Simulation summary

beta-Si3N4, O–C complex (O_i–C_N), charge +2, spin 1/2, on the N site with 3 Si at a mean 1.73 Å, about C1 symmetry, nucleus: C with 1 O at 1.38 Å, 1 N at 1.46 Å and 1 Si at 1.85 Å, part of the defect and with the most spin; PBEsol on HSE06 geometries; isotropic ¹³C hyperfine coupling constant 81.9 MHz; anisotropic ¹³C HFC A_aniso (A∥ = A_iso + 2A_aniso) 68.6 MHz; net spin within the atom's Voronoi cell 0.622 electrons
diamond (C), lattice vacancy (VC), charge +1, spin 1/2, about C2v symmetry, nucleus: C with 3 C at 1.48 to 1.50 Å, with the most spin, mean of 2 alike; r2SCAN on HSE06 geometries (remark: in a test radical the isotropic part was over 25% off the all-electron value); isotropic ¹³C hyperfine coupling constant 214 MHz; anisotropic ¹³C HFC A_aniso (A∥ = A_iso + 2A_aniso) 56.7 MHz